Calculated properties

When monolayer NbOCl2 (NbOI2 type) (at +2% strain along the halogen-bridged axis with the other axis held, relaxed from a polar start) is calculated with r²SCAN+rVV10 (remark: not checked against measurements), the lattice constant along the metal-oxygen chain axis is 3.866 Å, the lattice constant along the halogen-bridged axis is 6.814 Å, the height difference h between the uppermost and lowermost atomic planes is 3.88 angstrom, the metal dimerization (long minus short metal-metal distance across the halogen bridges) is 0.883 Å, the in-plane 2D polarization is 139 pC/m and the Z_eff per metal atom over its polar displacement is 9.8 e.
When monolayer NbOBr2 (NbOI2 type) (biaxial strain ε = +2%, relaxation started from a polar configuration) is calculated with r²SCAN+rVV10 (remark: not checked against measurements), the lattice constant along the metal-oxygen chain axis is 3.947 Å, the lattice constant along the halogen-bridged axis is 7.139 Å, the height difference h between the uppermost and lowermost atomic planes is 4.17 angstrom, the metal dimerization (long minus short metal-metal distance across the halogen bridges) is 1.044 Å, the in-plane 2D polarization is 183 pC/m and the Z_eff per metal atom over its polar displacement is 9.1 e.